Formula	Symmetry	System	Functional	Result	lab value
KBaGeNbO6	F-43m	-	DD-r2SCANH with spin-orbit coupling	bandgap difference (lowest direct − fundamental, DD-r2SCANH) 0.00 eV	-
calcium peroxide	Pa-3	-	DFT-r2SCAN	G-modulus 18 GPa; Young's modulus 52 GPa	-
barium cuprate	P3_121	-	r2SCAN+U	crystal density 5.86 g cm⁻³; energy above the convex hull of competing phases 86 meV per atom	-
Fe4Pd5	I4/mmm	-	DFT-r2SCAN	magnetic moment per atom 1.60 μ_B/atom	-
NaSrTa2O6 (sodium strontium tantalum oxide)	R-3	-	phonons alone in r2SCAN, at 300 K	electronic mean free path ℓ at T = 300 K calculated with r²SCAN 12.5 nm	-
Ga5Sb4P	I-4	temperature: 900, bands: hse06, carriers: holes, doping: 19	strained cells' levels (r2SCAN, without spin-orbit coupling)	hole deformation potential 2.3 eV	-
InTaO3 (indium tantalum oxide)	R3m	-	r2SCANh	static relative permittivity 77.9	-
Zr3Zn3N (zirconium zinc nitride)	Fd-3m	-	DFT-r2SCAN	magnetic moment per atom 0.00 μ_B/atom	-
LiBeAlV2O8	P3	temperature: 300	Boltzmann equation in PET-MAD, on a structure that the potential relaxed and DFT didn't	direction-averaged lattice thermal conductivity at 300 K from the phonon BTE with a machine-learning interatomic potential 9.26 W m-1 K-1; maximum directional lattice thermal conductivity κ_lat at T = 300 K (BTE with MLIP force constants) 9.80 W m-1 K-1; lowest principal lattice thermal conductivity (LTC) at 300 K from a phonon BTE calculation with a machine learning potential (MLP) 8.18 W m-1 K-1; κph anisotropy ratio (max/min, 300 K, MLFF + BTE) 1.20; mean lattice contribution to the thermal conductivity at 300 K with all elements monoisotopic (Boltzmann equation, machine-learnt potential) 9.27 W m-1 K-1; mode-averaged relative phonon linewidth ⟨Γ/ω⟩ (MLFF + BTE, 300 K) 1.62 %	-
Sb2TeSe2	P-3m1	temperature: 600, bands: hse06, carriers: holes, doping: 19	perturbation theory (r2SCAN)	ion-clamped dielectric constant passed to AMSET 22.5	-
YB (yttrium boride)	R-3m	-	r2SCAN with the coupling to phonons	Sommerfeld coefficient γ (r2SCAN, SOC-corrected where applicable) 7.36 mJ/(mol K²)	-
Sr6NiIn2 intermetallic	P-62m	-	DFT-PBEsol	G-modulus 10 GPa; Young's modulus 25 GPa	-
TiAl3B8 (titanium aluminum boride)	P6/mmm	-	DFT-r2SCAN	G-modulus 138 GPa; Young's modulus 340 GPa	-
MgSn(BO3)2	R-3	(10-14) surface	DFT-r2SCAN	surface energy per unit area 1.06 J/m^2	-
Rh2WO6 (rhodium tungsten oxide)	Pbcn	-	r2SCAN+U	E_f -1.51 eV/atom	-
Sc4MgHfOs4	P4/m	-	DFT-r2SCAN	magnetic moment per atom 0.00 μ_B/atom	-
CaRhH3	Pm-3m	-	DFT-PBEsol	atomic volume 9.4 Å3/atom	-
RbCdAuTe2 (rubidium cadmium gold telluride)	Pnma	temperature: 300	Boltzmann equation in PET-MAD, on a structure that the potential relaxed and DFT didn't	mode-averaged relative phonon linewidth ⟨Γ/ω⟩ (MLFF + BTE, 300 K) 12.39 %	-
SnGe2O6	P321	-	DFT-r2SCAN	bulk modulus B0 235 GPa	-
AgAlTeSe	I2_12_12_1	-	DFT-r2SCAN	optical dielectric constant calculated with r2SCAN 6.89	-
La2Sn2O7	Fd-3m	-	DFT-HSE06	calculated direct gap Eg^dir 4.48 eV; crystal density 6.80 g cm⁻³; energy above the convex hull of competing phases -112 meV per atom	band gap = 4.3 eV (pyrochlore)
pyrochlore lanthanum hafnate	-	temperature: 300	DFT-r2SCAN	highest principal lattice thermal conductivity (LTC) at 300 K from an r2SCAN phonon BTE calculation 3.01 W m-1 K-1; lattice contribution to the thermal conductivity at 300 K (directional average, single isotope per element, r2SCAN + BTE) 3.02 W m-1 K-1; r2SCAN BTE 4ph share of heat-carrying phonon scattering at T = 300 K 15.0 %; phonon mean free path at which the normalized cumulative κL reaches 0.5 (BTE with r2SCAN, T = 300 K) 20.8 nm; r2SCAN-BTE κl ∥ a at 300 K 3.01 W m-1 K-1; κ_lat,b (300 K, BTE, r2SCAN) 3.01 W m-1 K-1	-
BiMnPtO5 (bismuth manganese platinum oxide)	Pbam	temperature: 300, mass of: Pt, mass: 47.9	Boltzmann equation in r2SCAN, with Pt's mass set to 47.9	average frequency-normalised phonon broadening at 300 K from Boltzmann transport in r2SCAN with a modified mass for one element 2.03 %; share of κ_lat due to interband phonon tunnelling at 300 K (r2SCAN, Boltzmann equation, mass substitution on one element) 13.32 %; relative weight of four-phonon processes in the scattering of heat-conducting phonons at 300 K after changing the mass of one atomic species (r2SCAN Boltzmann transport) 11.7 %; Λ50 at 300 K (phonon BTE, r2SCAN, mass of one element changed) 14.4 nm	-
Cd5P2I4	Cm	-	a fit to the RPA's screening (on r2SCAN's bands)	inverse screening length μ 1.14 Å⁻¹	-